Computed values

Zr2TiN3 [P-3m1], substitutional hafnium on the zirconium site, doped with 12.5% hafnium | WC | DOS near EF (about ±0.4 eV) 0.343 states/eV per atom
W2MoTe4Se2, two-dimensional (2D) nanosheet | r2SCAN meta-GGA | ionization potential (IP) 5.01 eV